When monoclinic IrMo2O8Ru [P2/m, #10] is calculated with DFT-LDA, the DOS within ~0.4 eV of EF is 0.544 states/eV per atom.